Calculated properties

## chalcopyrite BeSnN2
DFT-r2SCAN results
rms displacement at 298 K (Be, c): 0.075 Å
rms displacement at 298 K (Be, perpendicular to c): 0.072 Å
rms displacement at 298 K (Sn, c): 0.059 Å
rms displacement at 298 K (Sn, perpendicular to c): 0.059 Å
rms displacement at 298 K (N, c): 0.066 Å
rms displacement at 298 K (N, perpendicular to c): 0.065 Å

## La4CuO7 in C2/m
DFT-r2SCAN results
rms displacement at 298 K (O, a): 0.085 Å
rms displacement at 298 K (O, b): 0.087 Å
rms displacement at 298 K (O, c): 0.096 Å

## Li8PbO6 in R-3, No. 148
DFT-r2SCAN results
rms displacement at 298 K (Li, c): 0.115 Å
rms displacement at 298 K (Li, perpendicular to c): 0.113 Å
rms displacement at 298 K (Pb, c): 0.061 Å
rms displacement at 298 K (Pb, perpendicular to c): 0.064 Å
rms displacement at 298 K (O, c): 0.086 Å
rms displacement at 298 K (O, perpendicular to c): 0.085 Å

## dolomite-type MnSn(BO3)2
r²SCAN+U results
rms displacement at 298 K (O, c): 0.088 Å
rms displacement at 298 K (O, perpendicular to c): 0.070 Å